DFT results

1. hydroxyl-covered monoclinic HfO2(-111) with OH densities of 2.3 nm⁻² (terminal) and 2.3 nm⁻² (bridging), O atom (bonded to C, and to Hf of the surface; O-C 1.17 Å, O-surface Hf 2.49 Å; one of 2 alike) of intact adsorbed W(CO)6, θ = 0.76 nm⁻²: r²SCAN on r²SCAN+rVV10 geometries (remark: a bond of the surface opens) Bader charge of O (ground state) -1.24 e, Bader charge of O (with the core hole, counting its charge) -0.76 e, adsorbate's gain of Bader electrons with the core hole (which overstates the charge transfer) 0.15, range of the initial-state O 1s shifts over the like atoms (highest less lowest) 0.11 eV
2. hydroxylated α-cristobalite SiO2(101) (single silanols, 4.9 OH/nm²), O atom (in C2H7O2Si; bonded to O and Si) of the adsorbed product of the step O-SiMe2(NMe2)* + H2O2 → O-SiMe2(OOH)* + HNMe2 (earlier: SiMe2(NMe2)2 binds at O-H and loses NMe2 as HNMe2), θ = 0.61 nm⁻²: r²SCAN on r²SCAN+rVV10 geometries (remark: the product may have lower forms) Bader charge of O (ground state) -0.81 e
3. OH-terminated amorphous Al2O3 (7.2 OH nm⁻²), surface O atom (bonded to H and 2 Al, and to Hf of the adsorbate; donating an H bond to O; 1.4 Å below the adsorbate-free surface's top heavy atom) beside intact adsorbed HfF4, θ = 0.90 nm⁻²: r²SCAN on r²SCAN+rVV10 geometries (remark: one small patch, and a learned potential made the glass; the surface is metastable, as it has a lower form; a bond of the surface opens) Bader charge of O (ground state) -1.50 e, Bader charge of O (with the core hole, counting its charge) -0.91 e